Computed values

thenardite (Na2SO4) (space group Fddd), (0 1 0) slab, thickness t = 4.9 Å
functional: HSE03
ionization potential: 7.52 eV

wurtzite SiGe (space group P63mc), (11-20) surface, 7.9 Å film, hydrogen-capped
functional: MS2
ionization potential: 5.04 eV

wurtzite MgO (space group P6_3mc), (10-10) slab, thickness t = 11.4 Å
functional: DFT (PBEsol)
ionization potential: 5.47 eV
experiment: MgO (Fm-3m): ionisation energy 6.7 eV (MIES)

InGaMgO4 (space group R3m), (11-20) slab, thickness t = 6.7 Å
functional: DFT (PBE)
ionization potential: 6.16 eV

PbS (space group P63mc), (10-10) surface, 10.7 Å film
functional: HSE06 hybrid DFT
ionization potential: 5.30 eV
experiment: PbS (Fm-3m): ionisation energy 5 eV (photoemission threshold)

GaAlNAs (space group P3m1), (11-20) slab, thickness t = 7.2 Å
functional: DFT (PBEsol)
ionization potential: 5.07 eV

AlSe (space group C2/m), sheet, 4 layers
functional: PBEsol+D3(BJ)
ionization potential: 4.88 eV

PbSnTe2 (space group R-3m), (11-20) surface, 4.5 Å film
functional: DFT-LDA
ionization potential: 4.68 eV

In4AlP5 (space group R3m), (11-20) slab, thickness t = 6.1 Å
functional: DFT-LDA
ionization potential: 5.51 eV

Ga2AlP2As (space group P3m1), (11-20) slab, thickness t = 7.9 Å
functional: HSE06@PBE
ionization potential: 5.78 eV

GeTe, (100)-oriented slab, thickness ~12 Å, Sn replacing the outermost Ge atoms
functional: DFT-LDA
ionization potential: 4.09 eV

zinc-blende ZnO, (1 1 0) slab, thickness t = 6.5 Å
functional: DFT (PBE)
ionization potential: 6.00 eV
experiment: ZnO (P63mc): ionisation energy 7.47 eV